Compound; Case; Theory; Remark; Average BEC of Sr along a [e]; Site-averaged b-axis Born effective charge of strontium [e]; Mean strontium Born dynamical charge along c [e]; Average BEC of K along a [e]; Site-averaged b-axis Born effective charge of potassium [e]; Mean potassium Born dynamical charge along c [e]
(K, Ta) co-doped Ruddlesden-Popper Sr5Ti4O13 (2 K on Sr sites and 2 Ta on Ti sites per 2 formula units); lowest-energy arrangement found, stress-free, space group C2, axes of the ideal Ruddlesden-Popper cell with a ≤ b; PBEsol on r2SCAN+rVV10 geometries; not checked against measurements; 2.51; 2.51; 2.53; 1.11; 1.11; 1.58